First-principles data

gallium mononitride, point defect Moᵢ, charge +4, atom: Mo with 5 N at 1.75 to 2.26 Å and 5 Ga at 2.44 to 2.63 Å, part of the defect by HSE06 ΔSCF on r²SCAN geometries (remark: such values missed their lab check, which had only other elements) → Mo 3d core-level binding energy shift relative to substitutional Mo on the Ga site in charge state +3 -1.32 eV